First-principles data

Q: What does LAK on r2SCAN geometries give for InGaZnO4 (R3m) with Sb on 25% of the Zn sites (3.1×10²¹ cm⁻³) (crystal with Ga and Zn in separate layers, periodic array of neutral dopants, at the undoped r2SCAN lattice, site symmetry m, no spin-orbit coupling) (remark: not checked against measurements; its carriers are neither clearly free nor bound; the valence band edge is ill-defined)?
A: The doping shift ΔE_v of the lowest-energy component of the split VB edge is -0.804 eV, the spectral weight of the lowest VBM-derived level is 8 %, the shift of the second-lowest VBM sublevel (doped − undoped) is -0.451 eV and the spectral weight of the second-lowest sublevel of the split valence band edge is 45 %.

Q: What does ωB97M-V//ωB97X-D3(BJ) give for the gas-phase dissociation Ru(allyl)Cl(CO)2⁺ → Ru(allyl)(CO)2 + Cl⁺ (remark: not checked against measurements)?
A: The 0 K dissociation energy is 7.89 eV.

Q: What does r2SCAN+rVV10 give for one CH4 molecule on free-standing monolayer h-BN with a six-atom hole (one ring) whose 6 rim atoms each carry one H (in its physisorption well on the way in)?
A: The longest C-H bond length in the molecule is 1.090 Å, the largest shift in position of a sheet atom is 0.25 Å and the total m_spin is 0.00 μB.

Task: estimate the rev-vdW-DF2//r2SCAN+rVV10 result for a neutral In atom on Ga's site in clean cation-polar (A) GaAs(111)-2×2 surface (lateral cell area of 1.66 nm²) (remark: r2SCAN+rVV10 missed its lab check).
Answer: segregation energy from the fifth atomic layer to the top atomic layer (negative if favourable) -0.13 eV and relative energy of the impurity in the third vs. the fifth atomic layer (negative if the third is more stable) -0.09 eV